| Compound | Case | Method | Remark | Result |
|---|---|---|---|---|
| CH3CH2OH on ruthenium(0001) with a Me-amd precoverage of 3.1 per nm² | 1.59 nm² cell, Me-amd: N,N'-dimethylacetamidinate | rev-vdW-DF2 | - | net Bader charge of the adsorbate -0.10 e; change in work function due to adsorption 0.09 eV; largest harmonic frequency of the adsorbed species 3223 1/cm |
| RhH(CO)4 on O/Rh(111) at an O precoverage of 10.2 atoms/nm² | 1.57 nm² cell | rev-vdW-DF2 | it may split as it lands | net Bader charge of the adsorbate 0.02 e; change in work function due to adsorption -0.46 eV; largest harmonic frequency of the adsorbed species 2089 1/cm |
| atomic O adsorbed on Mo(321) precovered with 1.8 acac per nm² | 1.67 nm² cell, acac: acetylacetonate | rev-vdW-DF2 | the layer has a lower arrangement that the search missed | net Bader charge of the adsorbate -1.02 e; change in work function due to adsorption 0.11 eV; largest harmonic frequency of the adsorbed species 611 1/cm |
| Si2Cl6 adsorbed on F-precovered (15.7 nm⁻²) Si-terminated TaSi2(10-12) | 1.53 nm² cell | rev-vdW-DF2 | the surface itself rearranges; the layer rearranges into a lower form than its reference; the layer has a lower arrangement that the search missed; the search may have missed a lower arrangement of the layer; may include a further rebuilding of the surface | net Bader charge of the adsorbate 0.04 e; change in work function due to adsorption -0.07 eV; largest harmonic frequency of the adsorbed species 595 1/cm |
| atomic Cl adsorbed on Ni-terminated δ-Ni2Si(100) (axes b < a < c) precovered with 5.7 Cl per nm² | 1.05 nm² cell | rev-vdW-DF2 | - | net Bader charge of the adsorbate -0.44 e; change in work function due to adsorption 0.01 eV; largest harmonic frequency of the adsorbed species 265 1/cm |
| hexafluoroacetylacetone (enol) adsorbed on amorphous Al2O3 with 7.2 F per nm² | coverage 0.90 per nm², intact | r2SCAN+rVV10 | one small patch, and a learned potential made the glass; the surface is metastable, as it has a lower form | net Bader charge of the adsorbate -0.04 e; vacuum level shift ΔE_vac due to adsorption -0.72 eV |
| CFO adsorbate on Ir(100) | - | rev-vdW-DF2 | - | net Bader charge of the adsorbate -0.37 e; ΔΦ upon adsorption (1 adsorbate per 1.19 nm²) 0.10 eV; largest harmonic frequency of the adsorbed species 1409 1/cm |
| atomic F adsorbed on Si-terminated MnP-type RhSi(011) (axes b < a < c) precovered with 7.6 F per nm² | 1.58 nm² cell | rev-vdW-DF2 | the surface itself rearranges; the layer rearranges into a higher form than its reference, and a lower one may exist; an adsorbed state may be short-lived; the search may have missed a lower arrangement of the layer | net Bader charge of the adsorbate -0.84 e; change in work function due to adsorption 0.03 eV; largest harmonic frequency of the adsorbed species 644 1/cm |